Calculated properties

When Ag2Sb2SeS5 (Cm) (at 1.5 GPa) is calculated with r²SCAN, the distance from silver to the furthest atom in its first coordination sphere is 2.742 Å and the ΔV/V0 is -4.029 %.